Calculated properties

crystal	space group	functional	remark	highest optical phonon frequency at Γ [1/cm]
CsNbO2F2	Amm2	r²SCAN	without LO-TO splitting	652
ZnIn3AsSe4	P1	r²SCAN+rVV10	without LO-TO splitting	234